Simulation summary

Calculations on InScAl2N4 (P3m1) with r2SCAN yield an electron effective mass of 0.30 m_e.

With PBEsol, we obtain for weberite-type Y3TaO7 (C2221) (+2% uniaxial strain along [010], other dimensions held) an electron effective mass of 1.10 m_e.